Simulation summary

regular Si-O bond near the interface of SiO2 on relaxed Si0.25Ge0.75(001), 2.1 Å into the amorphous SiO2 from interface 1, total charge 0, reaction: among the atoms of Si-O + H2, a step that breaks Si-O and H-H and forms Si-H and O-H | RPBE (remark: one path at one site in one model; a more direct path may be much lower; not checked against measurements) | TS energy referenced to the separated reactants, neutral site and gas-phase H2 3.24 eV